Within PBEsol, the (110) facet of Pt3BiO4 (Pm-3n, #223) (remark: perhaps lowered by a distortion) is found to have a surface energy γ of 0.49 J/m².